DFT results

When the reaction [C4H9S]* + Y(MeCp)3 → MeCp* + [C4H9S]Y(MeCp)2 (Y(MeCp)3 = tris(methylcyclopentadienyl)yttrium) at a full inhibitor layer of butanethiol (bound by BuSH + OH* → C4H9S* + H2O; 3.3 per nm²) on amorphous HfO2 film surface with an areal OH density of 6.7/nm² (1.19 nm² slab cell, gas phase at 10 Pa) is calculated with transition-state theory on ωB97M-V//r2SCAN+rVV10 (remark: not checked against measurements; crowded by its periodic images; from a constrained structure, not a true saddle; one patch of a glass that a learned potential made; with estimated vibrations), the Arrhenius activation energy Ea with the adsorbed state as initial state, T = 250 °C is 1.12 eV and the log10 of the first-order rate constant for reaction of the adsorbed species, in s⁻¹, at 250 °C is 0.4.
When the reaction Co(C5H5)* + H2 → CoH* + CpH on amorphous SiO2 surface with an OH density of 4.1 nm⁻² and chemisorbed O-Co(C5H5)* formed when cobaltocene reacts at O-H* and releases CpH (1.45 nm² of surface per supercell) is calculated with r2SCAN+rVV10 (remark: one patch of a glass that a learned potential made; the precursor's own reaction is doubtful; the slab has a lower form), the r(Co–H) for the bond formed, product structure is 1.54 Å.
We ran transition-state theory on r2SCAN+rVV10 on the reaction Mn(EtCp)2 → Mn(EtCp)* + EtCp* (Mn(EtCp)2 = bis(ethylcyclopentadienyl)manganese) on bare (0001) face of ruthenium (1.01 nm² slab cell, gas phase at 10 Pa) (remark: this method missed its lab check on sticking probabilities; crowded by its periodic images; from a constrained structure, not a true saddle; the adsorbed molecule has a nearly broken bond; with estimated vibrations) and found that its base-10 logarithm of the Arrhenius A factor for reaction from the adsorbed precursor state in s⁻¹ at 250 °C is 13.1 and its log10 of the first-order rate constant for reaction of the adsorbed species, in s⁻¹, at 250 °C is 6.7.
When the reaction O-H* + Ru(tmm)(CO)3 → O-Ru(CO)3(tmm·H)* (Ru(tmm)(CO)3 = tricarbonyl(trimethylenemethane)ruthenium) at a full inhibitor layer of pyridine (bound by pyridine → pyridine*; 1.9 per nm²), less one molecule per cell, on non-crystalline RuO2 skin on Ru(0001) carrying 3.8 OH groups per nm² (native oxide of ruthenium, modelled) (1.57 nm² of surface per supercell) is calculated with optB88-vdW//r2SCAN+rVV10 (remark: not checked against measurements; from a constrained structure, not a true saddle; its electronic state is in doubt; one patch of a glass that a learned potential made; the true top may be higher), the saddle-point energy relative to the isolated reactants is -0.27 eV and the increase in TS energy caused by the inhibitor, relative to the uninhibited surface, each at its best site is -0.09 eV.
We ran r2SCAN+rVV10 on the reaction Hf(NMe2)4 → Hf(NMe2)3* + NMe2* (Hf(NMe2)4 = tetrakis(dimethylamido)hafnium) at a full inhibitor layer of butylphosphonic acid (bound by BuPO3H2 + OH* → PC4H10O3* + H2O; 3.4 per nm²), less one molecule per cell, on amorphous MoO3 with 4.1 OH/nm² (model of the native oxide on Mo) (1.46 nm² of surface per supercell) (remark: not checked against measurements; a structure isn't fully relaxed; one patch of a glass that a learned potential made; other bonds change too; the reference layer relaxed to a lower form) and found that its E(adsorbed products) − E(separated reactants) is -2.57 eV.
We ran transition-state theory on rev-vdW-DF2//r2SCAN+rVV10 on MoCl5 adsorbed on a full inhibitor layer of phenylphosphonic acid (bound by PhPO3H2 → PC6H6O3* + ½ H2; 2.0 per nm²) on bare (110) face of tungsten (1.48 nm² of surface per supercell) (remark: not checked against measurements; the adsorbed precursor is ionized, so this holds only at about one per cell; with estimated vibrations) and found that its Arrhenius activation energy of molecular desorption at 400 °C is 2.10 eV, its log10 of the rate coefficient for molecular desorption in s⁻¹ at 250 °C is -3.4, its log10 of the rate coefficient for molecular desorption in s⁻¹ at 400 °C is 1.2 and its log10 of the rate coefficient for molecular desorption in s⁻¹ at 550 °C is 4.0.
We ran r2SCAN+rVV10 on the reaction HfCp(OMe)3 → Hf(C5H5)(OMe)2* + OMe* (HfCp(OMe)3 = (cyclopentadienyl)trimethoxohafnium) at a full inhibitor layer of butanethiol (bound by BuSH → C4H9S* + ½ H2; 6.1 per nm²), less one molecule per cell, on bare (111) face of copper (1.48 nm² of surface per supercell) (remark: not checked against measurements; a product has no bond to the surface, and might desorb; includes a rearrangement of the surface; the inhibitors move aside, over an unknown barrier) and found that its E(adsorbed products) − E(separated reactants) is 1.16 eV.
When the reaction MoCl5 → MoCl4* + Cl* at a full inhibitor layer of octylphosphonic acid (bound by OctPO3H2 → PC8H18O3* + ½ H2; 5.0 per nm²), less one molecule per cell, on bare (100) face of TiN (1.78 nm² slab cell, gas phase at 10 Pa) is calculated with transition-state theory on optB88-vdW//r2SCAN+rVV10 (remark: not checked against measurements; a product has no bond to the surface, and might desorb; an unconfirmed saddle; each molecule is taken to wait as the bound ion; with estimated vibrations), the base-10 logarithm of the reverse rate coefficient in s⁻¹ at 400 °C is 6.5.
When MoCl5 adsorbed on a full inhibitor layer of 1,3-diisopropylimidazol-2-ylidene (bound by IiPr → C9H15N2* + ½ H2; 2.0 per nm²) on bare (110) face of molybdenum (1.54 nm² of surface per supercell) is calculated with transition-state theory on optB88-vdW//r2SCAN+rVV10 (remark: not checked against measurements; each molecule is taken to wait as the bound ion; the adsorbed precursor is ionized, so this holds only at about one per cell; the reference layer relaxed to a lower form; with estimated vibrations), the Arrhenius activation energy of molecular desorption at 400 °C is 2.29 eV, the log10 of the rate coefficient for molecular desorption in s⁻¹ at 250 °C is -5.2, the log10 of the rate coefficient for molecular desorption in s⁻¹ at 400 °C is -0.3 and the log10 of the rate coefficient for molecular desorption in s⁻¹ at 550 °C is 2.8.
When the reaction Hf(NMe2)4 → C8H23HfN4* + H* (by C-H scission, on the surface's metal atoms; Hf(NMe2)4 = tetrakis(dimethylamido)hafnium) at a full inhibitor layer of 3-hexyne (bound by hexyne → C6H9* + ½ H2; 3.2 per nm²) on bare TaN(100), cubic phase, distorted (1.54 nm² of surface per supercell) is calculated with rev-vdW-DF2//r2SCAN+rVV10 (remark: not checked against measurements; its electronic state is in doubt; the ideal slab's distortion is peculiar to this cell), the saddle-point energy relative to the isolated reactants is 1.11 eV, the ETS − EIS, with the adsorbed state as initial state (IS) is 1.80 eV and the increase in TS energy caused by the inhibitor, relative to the uninhibited surface, each at its best site is 3.95 eV.
When the initial uptake of bis(acetylacetonato)dioxomolybdenum with no inhibitor on Si(100)-(2×1), with one H on each dimer atom versus amorphous Si3N4 with 4.3 NH2 and 4.3 NH per nm² (precursor partial pressure 10 Pa) is calculated with transition-state theory on rev-vdW-DF2//r2SCAN+rVV10 (no better than guessing on published processes) (remark: this method missed its lab check on sticking probabilities; first steps on ideal surfaces, not a film's selectivity; one patch of a glass that a learned potential made; the slab has a lower form; this approach missed its lab check on selectivity; uptake on Si3N4 may be too low), the log₁₀[r_uptake(H-terminated Si)/r_uptake(Si3N4)] at 150 °C is -2.1.